DFT results

Crystal & Space group & Functional & Result & experimental value \\
\hline
La3InTe6 & P21212 & r2SCAN+rVV10 & ρ$_{calc}$ 6.46 g/cm^3; E$_{compound}$ − E$_{competing}$ phases 6 meV atom⁻¹; E$_{coh}$ 4.55 eV atom⁻¹ & - \\
zirconium tantalum carbide (ZrTa$_{5}$C$_{5}$) & C2/m & r2SCAN & ρ$_{calc}$ 13.03 g/cm^3; E$_{compound}$ − E$_{competing}$ phases 41 meV atom⁻¹; E$_{coh}$ 8.30 eV atom⁻¹; density of states at the Fermi energy 0.29 per eV per atom & - \\
AgCu2NbSe4 & P-42m & r2SCAN+rVV10 & ρ$_{calc}$ 5.55 g/cm^3; E$_{compound}$ − E$_{competing}$ phases -2 meV atom⁻¹; E$_{coh}$ 4.17 eV atom⁻¹ & - \\
Ag-Al compound Ag$_{3}$Al & P6$_{3}$/mmc & r2SCAN & ρ$_{calc}$ 8.74 g/cm^3; E$_{compound}$ − E$_{competing}$ phases 34 meV atom⁻¹; E$_{coh}$ 3.08 eV atom⁻¹; density of states at the Fermi energy 0.31 per eV per atom & Ag3Al (Mn type (cP20), P4332): density 8.7 g/cm³ \\